DFT results

HfZrO4 (P21), Sr on Zr's site, an ordered alloy, in the growth that favours it most, with chemical potentials relative to the elements of -5.72 eV for Sr and -9.04 eV for Zr | r2SCAN with HSE06 band edges + a polaron self-interaction correction (remark: not checked against measurements) | formation energy with Fermi level at valence band top (charge -1): 5.19 eV
ferroelectric strontium bismuth tantalate, P substituting for O (P_O), Wyckoff site 8b, coordination number 1 with Ta ligands, mean distance 1.89 Å, optimal growth conditions for this dopant, elemental-referenced chemical potentials -3.95 eV (P) and -2.25 eV (O) | r2SCAN with HSE06 band edges (remark: not checked against measurements) | formation energy with Fermi level at valence band top (charge -1): 9.69 eV
alpha-Ga2O3 (R-3c), K on Ga's site, in the growth that favours it most, with chemical potentials relative to the elements of -2.65 eV for K and -3.53 eV for Ga | r2SCAN with HSE06 band edges + a polaron self-interaction correction (remark: not converged with the cell's size; not checked against measurements) | formation energy with Fermi level at valence band top (charge -1): 7.74 eV | formation energy with Fermi level in mid gap: 5.42 eV
ordered Ga0.75Al0.25P (P-43m), Ir substituting for Ga (Ir_Ga), ordered alloy, elemental reference states for all atomic chemical potentials | hybrid DFT (HSE06) (remark: a hybrid suits this metal reservoir poorly; not checked against measurements) | formation energy with Fermi level at valence band top (charge +2): 1.09 eV | formation energy with Fermi level at valence band top (charge -1): 3.28 eV | formation energy with Fermi level at valence band top (charge -2): 5.39 eV